DFT results

[HSE06+D3(BJ)] 1T-tin diselenide, calcium atom occupying a tin lattice site (Ca_{Sn}), 1 in 9 (remark: doubtful: it includes the strain energy of another functional's geometry): substitution energy = -0.44 eV
[r²SCAN+rVV10] In3 Ni5 Rh1 Sn3 (Pmm2), gallium atom occupying a tin lattice site (Ga_{Sn}) (next to 3 In, 4 Ni and 2 Rh), 1 in 6: substitution energy = -0.12 eV
[DFT (PBEsol)] Ba2ZrFeO6 (Fm-3m), Sr substituting for Ba, 1 in 6: substitution energy = -0.09 eV
[DFT-LDA] Ga1 In1 S1 Te1 (P-6m2), antimony atom occupying a tellurium lattice site (Sb_{Te}), 1 in 8 (remark: doubtful: it includes the strain energy of another functional's geometry): substitution energy = 0.90 eV
[PET-OMat-S (machine-learned potential)] Al1 Hf3 N1 (Cmcm), ruthenium atom occupying a hafnium lattice site (Ru_{Hf}) (15-fold site), 1 in 18: substitution energy = 1.31 eV
[PET-OMat-S (machine-learned potential)] ordered Ga0.5Al0.5Sb (C222), silicon atom occupying an antimony lattice site (Si_{Sb}), 1 in 16: substitution energy = 0.54 eV
[r²SCAN+rVV10] Al7 Cu2 Hf3 (C2/m), palladium atom occupying a copper lattice site (Pd_{Cu}), 1 in 6: substitution energy = -1.54 eV
[DFT (PBEsol)] LiNbO3-type nickel(II) titanate, nitrogen atom occupying an oxygen lattice site (N_{O}), 1 in 24 (remark: not the ground state): substitution energy = 3.45 eV
[MS-B86bl] Al5 Au7 (C2/m), silver atom occupying a gold lattice site (Ag_{Au}) (next to 4 Al and 9 Au), 1 in 21 (remark: doubtful: it includes the strain energy of another functional's geometry): substitution energy = 0.17 eV
[HSE06 hybrid DFT] C1 Hf3 N4 Zr2 (C2/m), tungsten atom occupying a zirconium lattice site (W_{Zr}), 1 in 6: substitution energy = 3.15 eV
[r2SCAN meta-GGA] Mg1 P2 Pt7 Sb2 (C2/m), bismuth atom occupying an antimony lattice site (Bi_{Sb}), 1 in 8: substitution energy = 0.29 eV
[mBEEF] Ba4 Hf3 S10 (I4/mmm), indium atom occupying a hafnium lattice site (In_{Hf}) (site 2 of 2), 1 in 6 (remark: doubtful: it includes the strain energy of another functional's geometry): substitution energy = 4.84 eV
[DFT (PBEsol)] Cd1 F6 Mg1 Rb2 (Fm-3m), copper atom occupying a cadmium lattice site (Cu_{Cd}), 1 in 4: substitution energy = 2.42 eV
[r²SCAN+D3(BJ)-ATM] Ba2 La1 Nb1 O6 (C2/m), phosphorus atom occupying an oxygen lattice site (P_{O}) (5-fold site), 1 in 24 (remark: doubtful: it includes the strain energy of another functional's geometry): substitution energy = 6.77 eV
[BLYP] chalcopyrite cadmium germanium arsenide, platinum atom occupying a germanium lattice site (Pt_{Ge}), 1 in 8 (remark: doubtful: it includes the strain energy of another functional's geometry): substitution energy = 0.30 eV
[PET-OMat-S (machine-learned potential)] zinc silicate phase II, silver atom occupying a silicon lattice site (Ag_{Si}), 1 in 8: substitution energy = 11.36 eV
[r2SCAN meta-GGA] Cl2 P1 Rh1, tellurium atom occupying a phosphorus lattice site (Te_{P}) in a sheet, 1 in 9: substitution energy = 1.73 eV
[MACE-MPA-0 (machine-learned potential)] I4 In1 Na1 Rb2 (P2/m), zinc atom occupying an indium lattice site (Zn_{In}), 1 in 4: substitution energy = 1.22 eV
[r2SCAN meta-GGA] As1 In4 P2 Sb1 (Cm), germanium atom occupying an arsenic lattice site (Ge_{As}) (site 2 of 2), 1 in 6: substitution energy = 1.16 eV
[r2SCAN meta-GGA] Al6 As7 B1 (R3m), beryllium atom occupying a boron lattice site (Be_{B}), 1 in 4: substitution energy = -1.10 eV
[r²SCAN+rVV10] Co3 Cr1 Mg2 S8 (R-3m), zinc atom occupying a cobalt lattice site (Zn_{Co}), 1 in 6 (remark: not the ground state): substitution energy = 0.58 eV
[HSE06 hybrid DFT] Ag1 Ti2 (I4/mmm), yttrium atom occupying a silver lattice site (Y_{Ag}), 1 in 9: substitution energy = 1.52 eV
[DFT-LDA] Al1 C2 Ge1 Ti4 (P-6m2), arsenic atom occupying a germanium lattice site (As_{Ge}), 1 in 4 (remark: doubtful: it includes the strain energy of another functional's geometry): substitution energy = -0.31 eV
[DFT (PBEsol)] Ca2 Mg9 Sr1 (R-3m), europium atom occupying a calcium lattice site (Eu_{Ca}), 1 in 8: substitution energy = 0.02 eV
[r2SCAN meta-GGA] Eu1 Zn11 (I4_1/amd), lithium atom occupying a zinc lattice site (Li_{Zn}) (site 1 of 3), 1 in 22: substitution energy = -0.48 eV
[r²SCAN-L] Hf3 Si2 (P4/mbm), yttrium atom occupying a hafnium lattice site (Y_{Hf}) (6-fold site), 1 in 18 (remark: doubtful: it includes the strain energy of another functional's geometry): substitution energy = 0.62 eV
[DFT-LDA] silver tetracyanoborate (P-43m), arsenic atom occupying a carbon lattice site (As_{C}), 1 in 16 (remark: doubtful: it includes the strain energy of another functional's geometry): substitution energy = 2.67 eV
[optB88-vdW] Al4 As3 Ga3 P4 (R3m), tellurium atom occupying a phosphorus lattice site (Te_{P}) (site 2 of 4), 1 in 12 (remark: doubtful: it includes the strain energy of another functional's geometry): substitution energy = 1.44 eV
[vdW-DF-cx] In2 N4 Sc1 Y1 (C2/m), hafnium atom occupying a scandium lattice site (Hf_{Sc}), 1 in 4 (remark: doubtful: it includes the strain energy of another functional's geometry): substitution energy = 0.32 eV
[TM] B2 Bi2 Rh6 Sn3 (P-62m), silver atom occupying a rhodium lattice site (Ag_{Rh}), 1 in 12 (remark: doubtful: it includes the strain energy of another functional's geometry): substitution energy = 1.78 eV
[DFT (PBEsol)] Bi2 O9 Si3 (P6_3/m), potassium atom occupying a bismuth lattice site (K_{Bi}), 1 in 4: substitution energy = 1.94 eV
[r²SCAN+SOC] N1 Nb1 Ta1 (P-3m1), tungsten atom occupying a niobium lattice site (W_{Nb}), 1 in 8: substitution energy = 1.56 eV